Si occupying Al sites at a symmetric tilt boundary in CsCl-type NiAl (Σ = 5, boundary plane (210), tilt axis [001]) (2.73 solute atoms per nm²) was studied in r²SCAN, where its shortest Si-Ni distance equals 2.31 Å, its shortest Si-Al distance equals 2.82 Å, its Bader charge of the Si solute equals 0.28 e and its expansion normal to the boundary, relative to the clean one equals -0.04 Å.